## bilayer of GaSe-type Ga2SSe (Se-Ga-Ga-S from the bottom) on PtSe2 in AbC AbbA stacking, sites labeled bottom to top, uppercase for anions and lowercase for cations, strained to the same lattice parameter
rev-vdW-DF2 results
remark: not checked against measurements
energy of the valence band top measured from the vacuum level above: -5.688 eV
energy of the conduction band bottom with the top-side vacuum level set to zero: -4.551 eV

## a bilayer of PtSSe (Se-Pt-S from the bottom) on SnS2 in AbC BaC stacking, sites lettered from the bottom, anions in capitals, strained to a common lattice
HSE06 on r²SCAN+rVV10 geometries results
remark: not checked against measurements
valence band maximum with respect to the top-side vacuum level, at 0.45 of the Γ→K distance: -6.969 eV
fraction of the VBM state localized on layer 1 from the bottom: 3 %
fraction of the VBM state localized on layer 2 from the bottom: 97 %
conduction band minimum at M relative to the top vacuum level: -5.824 eV
contribution of layer 1 from the bottom to the conduction band minimum: 98 %
contribution of layer 2 from the bottom to the conduction band minimum: 2 %

## WSe$_2$, 6 layers, AbA CaC AbA BcB CaC AbA stacking, registry given bottom first, anions in caps
rev-vdW-DF2 with spin-orbit coupling results
remark: not checked against measurements
valence-band maximum (VBM) at K vs. vacuum above the slab: -5.085 eV
fraction of the VBM state localized on layer 1 from the bottom: 0.00 %
fraction of the VBM state localized on layer 2 from the bottom: 0.00 %
fraction of the VBM state localized on layer 3 from the bottom: 0.00 %
fraction of the VBM state localized on layer 4 from the bottom: 0.00 %
fraction of the VBM state localized on layer 5 from the bottom: 1 %

## 2D Al$_2$Se$_3$ monolayer of the α-In$_2$Se$_3$ structure type, relaxed from a polar start, tetrahedral metal below and octahedral metal above
HSE06 on r²SCAN+rVV10 geometries results
remark: not checked against measurements
valence-band maximum (VBM) aligned to the vacuum above the slab (at a fraction 0.24 of the Γ→M line): -7.112 eV
conduction band minimum at M relative to the top vacuum level: -4.728 eV